DFT results

Calculations on gaseous Ru(EtCp)2 (name: bis(ethylcyclopentadienyl)ruthenium) with B2GP-PLYP-D3(BJ)//ωB97X-D3(BJ) (remark: not checked against measurements) yield an adiabatic ionization energy of 7.01 eV.
Calculations on gaseous AsPhCl (name: chloro(phenyl)arsenic) with ωB97M-V//ωB97X-D3(BJ) (remark: not checked against measurements) yield an adiabatic ionization energy of 7.55 eV.
Calculations on gaseous FeCl3 (name: iron trichloride) with PBE0-D3(BJ)//ωB97X-D3(BJ) (remark: not checked against measurements; a ground state's spin is unsure) yield an adiabatic ionization energy of 10.99 eV.
Calculations on gaseous OsI (name: osmium monoiodide) with CCSD(T)//ωB97X-D3(BJ) (remark: not checked against measurements; includes a large, rough spin-orbit shift) yield an adiabatic ionization energy of 8.10 eV and an adiabatic electron affinity of 2.03 eV.
Calculations on gaseous TeH(NEtMe) (name: (ethylmethylamido)hydridotellurium) with PBE0-D3(BJ)//ωB97X-D3(BJ) (remark: not checked against measurements; the ion is at best metastable) yield an adiabatic ionization energy of 7.24 eV.
With ωB97M-V//ωB97X-D3(BJ), we obtain for gaseous Ta(CF3)F3 (name: trifluoro(trifluoromethyl)tantalum) (remark: not checked against measurements) an adiabatic ionization energy (the cation is rearranged) of 6.69 eV.
Calculations on gaseous Ni(CO)3(OH2) (name: aquatricarbonylnickel) with B2GP-PLYP-D3(BJ)//ωB97X-D3(BJ) (remark: not checked against measurements; the double hybrid and the other functionals disagree) yield an adiabatic ionization energy of 8.97 eV.
With B2GP-PLYP-D3(BJ)//ωB97X-D3(BJ), we obtain for gaseous CHFI2 (name: fluorodiiodomethane) (remark: not checked against measurements) an adiabatic ionization energy (the cation is rearranged) of 9.21 eV, a vertical electron affinity of 0.37 eV and an adiabatic electron affinity of 1.23 eV.
With PBE0-D3(BJ)//ωB97X-D3(BJ), we obtain for gaseous HfCpF (name: (cyclopentadienyl)fluorohafnium) (remark: not checked against measurements) an adiabatic ionization energy of 6.40 eV, a vertical electron affinity of 0.54 eV, an adiabatic electron affinity of 0.55 eV and an anion vertical detachment energy of 0.59 eV.
With ωB97M-V//ωB97X-D3(BJ), we obtain for gaseous InH2(py) (name: dihydrido(pyridine)indium) (remark: not checked against measurements) an adiabatic ionization energy of 5.16 eV.
With PBE0-D3(BJ)//ωB97X-D3(BJ), we obtain for gaseous GeBr2 (name: dibromogermylene) (remark: not checked against measurements) an adiabatic ionization energy of 9.53 eV, a vertical electron affinity of 1.40 eV, an adiabatic electron affinity of 1.65 eV and an anion vertical detachment energy of 1.82 eV.
Calculations on gaseous CHFClBr (name: bromochlorofluoromethane) with r2SCAN-D4//ωB97X-D3(BJ) yield an adiabatic ionization energy of 10.47 eV.
With PBE0-D3(BJ)//ωB97X-D3(BJ), we obtain for gaseous InCl3(AsH3) (name: (arsine)trichloroindium) (remark: not checked against measurements; DFT may falsely share the charge between the ion's pieces) an adiabatic ionization energy (the cation is in loosely held pieces) of 9.43 eV.
Calculations on gaseous ReMe (name: methylrhenium) with PBE0-D3(BJ)//ωB97X-D3(BJ) (remark: not checked against measurements) yield an adiabatic ionization energy of 6.91 eV, a vertical electron affinity of 0.45 eV, an adiabatic electron affinity of 0.54 eV and an anion vertical detachment energy of 0.72 eV.
With B2GP-PLYP-D3(BJ)//ωB97X-D3(BJ), we obtain for gaseous InCl(NEtMe) (name: chloro(ethylmethylamido)indium) (remark: not checked against measurements; the ion is at best metastable) an adiabatic ionization energy (the cation is rearranged) of 6.95 eV.
Calculations on gaseous CuCl(PH3) (name: chloro(phosphine)copper) with B2GP-PLYP-D3(BJ)//ωB97X-D3(BJ) (remark: not checked against measurements; the double hybrid and the other functionals disagree; an electronic state is unsure) yield an adiabatic ionization energy of 10.22 eV.
Calculations on gaseous AuCl3 (name: gold trichloride) with r2SCAN-D4//ωB97X-D3(BJ) (remark: not checked against measurements) yield an adiabatic ionization energy (the cation is rearranged) of 10.13 eV, a vertical electron affinity of 3.98 eV, an adiabatic electron affinity of 4.36 eV and an anion vertical detachment energy of 4.58 eV.
With r2SCAN-D4//ωB97X-D3(BJ), we obtain for gaseous Si2H4 (name: disilene) an adiabatic ionization energy of 7.85 eV.
Calculations on gaseous Co(CO)2 (name: dicarbonylcobalt) with B2GP-PLYP-D3(BJ)//ωB97X-D3(BJ) (remark: this method's mean absolute error is over its lab check's limit; spin-contaminated) yield an adiabatic ionization energy of 7.75 eV.
With B2GP-PLYP-D3(BJ)//ωB97X-D3(BJ), we obtain for gaseous VH2 (name: vanadium dihydride) (remark: not checked against measurements; an electronic state is unsure) an adiabatic ionization energy (the cation is rearranged) of 6.62 eV.
With r2SCAN-D4//ωB97X-D3(BJ), we obtain for gaseous Zn(OiPr) (name: isopropoxozinc) (remark: not checked against measurements; the ion is at best metastable) an adiabatic ionization energy of 8.10 eV.
Calculations on gaseous GeCl2 (name: germanium dichloride) with r2SCAN-D4//ωB97X-D3(BJ) (remark: not checked against measurements) yield an adiabatic ionization energy of 9.99 eV, a vertical electron affinity of 1.26 eV, an adiabatic electron affinity of 1.52 eV and an anion vertical detachment energy of 1.71 eV.
With PBE0-D3(BJ)//ωB97X-D3(BJ), we obtain for gaseous AlCl2(NiPr2) (name: dichloro(diisopropylamido)aluminium) (remark: not checked against measurements) an adiabatic ionization energy of 7.64 eV, an adiabatic electron affinity of 0.78 eV and an anion vertical detachment energy of 1.95 eV.
Calculations on gaseous WFCl (name: chlorofluorotungsten) with ωB97M-V//ωB97X-D3(BJ) (remark: not checked against measurements; a ground state's spin is unsure) yield an adiabatic ionization energy of 8.48 eV, a vertical electron affinity of 1.14 eV, an adiabatic electron affinity of 1.54 eV and an anion vertical detachment energy of 2.08 eV.